Within PBEsol, InAl3As4 (I4/mmm) is found to have a density of states within about 0.2 eV of the Fermi level of 0.485 states/eV per atom.
CoFe2Ni (P4/mmm, #123) was studied in PET-OMat-S (machine-learned potential), where its lowest optical phonon at the zone centre (negative if imaginary) equals 181.9 cm⁻¹.
Within PBEsol, AlGaI6O18 (P3, #143) is found to have an energy of formation of -0.85 eV per atom.
Ga_Si (next to 3 Ge, 2 Si and 5 W) in GeSi5W3 (Fmm2, #42) (sublattice concentration 1/15) was studied in LAK, where its density of states within about 0.4 eV of the Fermi level equals 0.157 states/eV per atom.
A 2D sheet of Ga2SeTe was studied in r2SCAN (remark: doubtful), where its ionization potential equals 5.75 eV.
tetragonal EuO3Ti was studied in PBEsol+U, where its largest spin moment on one atom equals 6.655 μB.
Within LDA, a sheet of 2H-NbS2 (P63/mmc) (3 layers) is found to have a density of states within about 0.2 eV of the Fermi level of 0.856 states/eV per atom.
Within PBE, the F2Fe(001) surface (P42/mnm, #136) (d_slab = 5.6 Å) (remark: not the ground state; doubtful: it includes the strain energy of another functional's geometry) is found to have a surface energy of 0.40 J/m².
the Au6Cu(11-20) surface (R-3m, #166) (d_slab = 7.3 Å) was studied in PET-MAD-S 1.6 (machine-learned potential), where its surface energy equals 1.16 J/m².
Within HSEsol, the LaO4Ta(110) surface (C2/m, #12) (d_slab = 7.7 Å) is found to have a calculated band gap of 5.71 eV.
Al_Pb (next to 3 Se and 3 Te) in Pb4SSeTe2 (R3m, #160) (Al doping level: 6.25%) was studied in LDA, where its lattice constant a equals 4.352 Å, its lattice constant c equals 42.10 Å, its mean distance from the doped site to its 6 nearest neighbours equals 2.787 Å and its change in volume per atom equals -1.772 %.
Within r2SCAN, the (010) surface of Al2AsN (Cm) (7.1 Å film) is found to have a mean distance to the nearest neighbour of 1.983 Å, a distance between the film's outermost nuclei of 6.735 Å and a shortest distance between two atoms of 1.801 Å.